Calculated properties

a wurtzite AlN(0001) capacitor with short-circuited Pt(111) electrodes (single-domain film of 6 cation layers, abrupt interfaces, fcc-Pt coherently strained to the film) was studied in PBEsol on r2SCAN+rVV10 geometries (remark: not checked against measurements; the film is so thin that its interfaces distort its middle; an electrode reconstructed), where its internal electric field along the film normal (positive along the polarization) equals 0.1 MV/cm. Within r2SCAN+rVV10, a wurtzite ZnO(0001) capacitor with short-circuited Au(111) electrodes (single-domain film of 8 cation layers, abrupt interfaces, fcc-Au coherently strained to the film) (remark: not checked against measurements; an electrode reconstructed; carriers spilled into the film in r2SCAN+rVV10, so barriers and fields reflect a pinned band edge, not the interface) is found to have an internal electric field along the film normal (positive along the polarization) of -3.2 MV/cm.